DFT results

compound & system & method & Rh 3d5/2 XPS peak position on a Fermi-referenced binding-energy scale calibrated with one measured line [eV] & Rh 3d5/2 binding energy shift relative to the substrate peak [eV] & initial-state contribution to the substrate-referenced rhodium 3d5/2 binding-energy shift [eV] & final-state component of the Rh 3d5/2 CLS (referenced to the substrate line) [eV] \\
\hline
bare (111)-oriented rhodium surface & surface Rh atom (bonded to 9 Rh, and to O of the adsorbate; level with the adsorbate-free surface's top heavy atom; one of 3 alike) beside intact adsorbed OH, coverage 1.01 per nm² & r2SCAN ΔSCF on r2SCAN+rVV10 geometries & 306.91 & -0.31 & -0.34 & 0.03 \\